When SnCrCsSe4 in Pm is calculated with r²SCAN+rVV10, the largest magnetic moment from the spin density integrated over an atomic sphere is 2.91 Bohr magnetons.
We ran DFT (r2SCAN) on Bi2AgF11 in Ibam and found that its net magnetization is 0.00 μB/atom.
When Ni2CoFe in Cmmm is calculated with DFT (r2SCAN), the absorptive part of the interband relative permittivity at 3 eV is 16 and the absorptive part of the interband relative permittivity at 5 eV is 4.5.
When HfCe2Rb3Se6 in C2/m is calculated with r²SCAN+rVV10, the calculated bandgap is 0.00 eV.
We ran r²SCAN with spin–orbit coupling on Zr3MnAl3Ge2 in P-62m and found that its anisotropy constant K is 0.054 MJ/m³ and its magnetocrystalline anisotropy energy is 0.052 meV per magnetic atom.
When Mg6Ac2Si3 in P-62m is calculated with DFT (r2SCAN), the average QTAIM charge of Ac is 1.53 e and the average QTAIM charge of Si is -2.90 e.
We ran r²SCAN+rVV10 on CdS2O3·2H2O in P2_1/c and found that its electron occupation of the 4d subshell per cadmium atom is 10, its barycentre of the filled part of the Cd 4d band referenced to the valence band edge E_v is -6.66 eV, its electron occupation of the 1s subshell per hydrogen atom is 0.4, its barycentre of the filled part of the H 1s band referenced to the valence band edge E_v is -7.45 eV, its electron occupation of the 3p subshell per sulfur atom is 3.0 and its barycentre of the filled part of the S 3p band referenced to the valence band edge E_v is -2.61 eV.
When VSb4O12 in P1 is calculated with r²SCAN+U, the modulus of elasticity in shear is 78.4 GPa, the Young's modulus is 194 GPa, the Poisson's ratio is 0.24, the ρ is 5.94 g/cc, the bulk modulus under hydrostatic loading is 120 GPa and the universal elastic anisotropy (A_U) is 0.83.
We ran r²SCAN+rVV10 shifted to the HSE06 gap on PaSeCl2 in P2_1/m and found that its calculated absorption onset relative to the band gap is 0.05 eV, its energy at which direct absorption first reaches 10 per micrometre is 4.59 eV, its direct absorption coefficient at 589 nm is 0.00 per μm and its ideal solar cell efficiency for a 0.5 μm thick absorber with direct absorption only is 8.4 %.
When Y2Pt6GaB in R-3m is calculated with DFT (r2SCAN), the formation energy per atom is -1.00 eV per atom.
We ran DFT (r2SCAN) on NiAl12 in Im-3 and found that its calculated bandgap is 0.00 eV.
When IrLaCa2 in Cmcm is calculated with r²SCAN+rVV10, the width of the hyperbolic region is 0.00 eV and the mean ε2 over 800–2500 nm (interband only, no Drude term) is 32.
We ran DFT (r2SCAN) on SrRh6Bi4 in P-6m2 and found that its 4d-projected local density of states at the Fermi level per eV per strontium atom is 0.23, its 4d-projected local density of states at the Fermi level per eV per rhodium atom is 0.65, its 6s-projected local density of states at the Fermi level per eV per bismuth atom is 0.021 and its 6p-projected local density of states at the Fermi level per eV per bismuth atom is 0.29.
We ran DFT (r2SCAN) on Au2BaAs2 in C2/m and found that its average volume per atom is 23.4 Å³/atom.
When Co3Mg2Si in P6_3/mmc is calculated with DFT (r2SCAN), the ρλ along the worst axis is 23.6 ×10⁻¹⁶ Ω m².
When Ag3PtCa4 in P4/mmm is calculated with DFT (r2SCAN), the 3d-projected local density of states at the Fermi level per eV per calcium atom is 0.66, the 5d-projected local density of states at the Fermi level per eV per platinum atom is 0.095 and the 4d-projected local density of states at the Fermi level per eV per silver atom is 0.028.